{"formula": "GaAs", "case": "v_{As}-v_{Ga} pair, charge +1, spin 1/2, about Cs symmetry, nucleus: As with 3 Ga at 2.45 Å, with the most spin", "xc": "DD-PBE0 on HSE06 geometries", "remark": "sensitive to the k-mesh; the isotropic part lacks core polarization", "isotropic hyperfine coupling to arsenic-75 [MHz]": 296, "⁷⁵As anisotropic hyperfine constant b (A∥ = a + 2b) [MHz]": 125}